Compound & System & Functional & Ionisation energy [eV] \\
\hline
MgZnSe2 & (11-20) film, about 10 Å thick & HSE06@PBE & 6.6 \\